{"compound": "wurtzite aluminium nitride", "space_group": "P63mc", "system": "S–S complex (S_N–S_N), charge -1, spin 1/2, about Cs symmetry, nucleus: Al with 3 N at 1.89 to 1.90 Å and 1 S at 2.25 Å, with the most spin", "method": "DD-PBE0 on HSE06 geometries", "²⁷Al nuclear quadrupole coupling constant (NQCC) [MHz]": 2.30, "local spin population from Voronoi analysis [electrons]": 0.298}
{"compound": "α-aluminum(III) oxide", "system": "Cl–C complex (Cl_O–C_Al), charge +1, spin 1/2, about C1 symmetry, nucleus: Al with 6 O at 1.83 to 1.97 Å, 2.71 Å from the atom with the most spin", "method": "r²SCAN on HSE06 geometries", "²⁷Al nuclear quadrupole coupling constant (NQCC) [MHz]": 2.04, "local spin population from Voronoi analysis [electrons]": 0.010}